* RuNi5Cu2 [P-6m2]: PBEsol+DMFT theoretical VBM–CBM gap 0.00 eV